{"formula": "hafnium dodecaboride", "sg": "Fm3̄m, No. 225", "case": "gallium dopant on a boron site (Ga_B), 8.33% Ga substitution", "xc": "r²SCAN", "near-Fermi-level density of states (DOS, window half-width ≈ 0.4 eV) [states/eV per atom]": 0.115}